Compound; Space group; Case; Functional; Remark; Result
Al₂Co₄CrNi; R3̄m, #166; -; LDA; doubtful: it includes the strain energy of another functional's geometry; ΔHf -0.25 eV per atom
AlFeRuTi; F4̄3m, #216; -; PET-OMat-S (machine-learned potential); without LO-TO splitting; highest-frequency Γ mode without LO–TO splitting 330 cm^-1
FePd4Au; Pmmm; spins up-down-up-down; HISS; -; "max. atomic spin moment ms 3.674 Bohr magnetons; energy relative to the FM-initialized state 79.41 meV per Fe atom"
ZrNbCu2Sn4; Cm; at 4 GPa; r2SCAN; -; "unit-cell parameter a 17.19 Å; lattice parameter b 5.729 Å; c-axis length 9.114 Å; D_calc 8.725 g/cc; mean nearest-neighbour distance 2.739 Å; distance from zirconium to the closest atom in its first coordination shell 2.945 Å"
MoNbS₆W; P3m1, #156; uniaxially strained by -3% along [112̄0]; r2SCAN; -; D(E) averaged from about 0.2 eV below to about 0.2 eV above EF 0.281 states/eV per atom
OPoSr₂; P4/nmm, #129; -; BEEF-vdW; -; K0 38 GPa
AuRhSe₂; P6₃/mmc, #194; -; r2SCAN; -; "D_calc 8.640 g/cc; mean nearest-neighbour distance 2.436 Å; unit-cell parameter a 3.721 Å; c-axis length 14.68 Å; ⟨d⟩ from the Se site to its 4 NNs 2.469 Å"
Co₅Ni; Cmmm, #65; uniaxially strained by +0.8% along [100]; HSEsol; -; "D(E) averaged from about 0.2 eV below to about 0.2 eV above EF 0.331 states/eV per atom; spin polarisation in the vicinity of the Fermi level -43.32 %; max. atomic spin moment ms 2.080 Bohr magnetons; strain energy per atom 0.187 meV atom⁻¹; uniaxial stress (tension positive) 0.875 GPa"
Cu₂Pt₆Zn; Fmmm, #69; -; PET-OMat-S (machine-learned potential); -; K0 201 GPa
C8H5ClN4; P-1; +1% biaxial strain in the (001) plane, other dimensions held; r2SCAN+D3(BJ); doubtful: a control may not isolate what it is meant to, or may not be quite as described; conduction-band effective mass 2.38 m_e
Cu₅Ir; P4/mmm, #123; -; LDA; doubtful: it includes the strain energy of another functional's geometry; ΔHf 0.11 eV per atom
AlGaHf₆N; P3m1, #156; with the lattice vectors of Hf₆InGaN; r2SCAN; -; computed energy band gap 0.00 eV
Hf₄N₄VZr; Cm, #8; -; r2SCAN; -; computed energy band gap 0.00 eV
C5FeO5; C2/c; at 4.5 GPa; rVV10; -; computed energy band gap 3.20 eV
AlB₄Mn₃; Pmmm, #47; -2% biaxial strain parallel to (001); PBEsol; -; "unit-cell parameter a 2.739 Å; lattice parameter b 2.859 Å; c-axis length 8.229 Å; D_calc 6.057 g/cc; mean nearest-neighbour distance 1.938 Å; distance from boron to the closest atom in its first coordination shell 1.716 Å"
Br₆TlV; F4̄3m, #216; -; TASK; -; conduction-band effective mass 1.90 m_e